Computed values

Task: estimate the r2SCAN+rVV10 result for C10H8CdCl2N2 [Pban].
Answer: E_exfol 19.6 meV/Å², exfoliation energy 37 meV per atom, monolayer ionization energy 5.84 eV and χ (monolayer) 3.55 eV

Task: estimate the r2SCAN+rVV10 result for monoclinic Sb2O3 [C2/m, no. 12].
Answer: E_exfol 18.3 meV/Å², exfoliation energy 75 meV per atom and monolayer ionization energy 5.43 eV

Q: What does r2SCAN+rVV10 give for monoclinic RuSe2 [P21/m, no. 11]?
A: The E_exfol is 24.0 meV/Å², the exfoliation energy is 83 meV per atom, the monolayer ionization energy is 5.41 eV and the χ (monolayer) is 4.43 eV.

Q: What does r2SCAN+U+rVV10 give for TiCl2 [P-3m1]?
A: The E_exfol is 12.6 meV/Å², the exfoliation energy is 50 meV per atom, the monolayer ionization energy is 5.26 eV and the χ (monolayer) is 3.13 eV.

Task: estimate the r2SCAN+rVV10 result for tetragonal YbOBr [P4/nmm, no. 129].
Answer: E_exfol 17.6 meV/Å², exfoliation energy 41 meV per atom, monolayer ionization energy 7.13 eV and χ (monolayer) 6.84 eV

Q: What does r2SCAN+U+rVV10 give for triclinic CrSb2F12 [P-1, no. 2]?
A: The E_exfol is 17.8 meV/Å², the exfoliation energy is 29 meV per atom and the monolayer ionization energy is 7.06 eV.

Task: estimate the r2SCAN+rVV10 result for hexagonal CrSe2 [P63/mmc, no. 194].
Answer: E_exfol 21.4 meV/Å², exfoliation energy 67 meV per atom, monolayer ionization energy 5.95 eV and χ (monolayer) 5.43 eV

Task: estimate the r2SCAN+rVV10 result for monoclinic Co2Te3Se [C2/m, no. 12].
Answer: E_exfol 34.6 meV/Å², exfoliation energy 135 meV per atom, rigid-layer exfoliation energy 44.5 meV/Å², Fermi-level DOS of the isolated layer 0.47 per eV per atom and work function of the layer 5.14 eV

Q: What does r2SCAN+rVV10 give for monoclinic PtSbSe4 [C2/m, no. 12]?
A: The E_exfol is 21.6 meV/Å², the exfoliation energy is 89 meV per atom, the Fermi-level DOS of the isolated layer is 0.44 per eV per atom, the work function of the layer is 4.86 eV and the layer thickness between outermost atomic planes is 3.13 Å.

Task: estimate the r2SCAN+U+rVV10 result for trigonal NiO2 [P-3m1, no. 164].
Answer: E_exfol 22.2 meV/Å², exfoliation energy 49 meV per atom, monolayer ionization energy 9.14 eV and χ (monolayer) 6.96 eV

Q: What does r2SCAN+rVV10 give for trigonal Hf2Se3S [P-3m1, no. 164]?
A: The E_exfol is 18.3 meV/Å², the exfoliation energy is 73 meV per atom, the monolayer ionization energy is 6.02 eV and the χ (monolayer) is 5.03 eV.

Q: What does r2SCAN+rVV10 give for TbTe3 [Cmcm] (remark: 4f levels left out)?
A: The E_exfol is 23.5 meV/Å², the exfoliation energy is 55 meV per atom, the Fermi-level DOS of the isolated layer is 0.19 per eV per atom, the work function of the layer is 4.96 eV and the layer thickness between outermost atomic planes is 9.12 Å.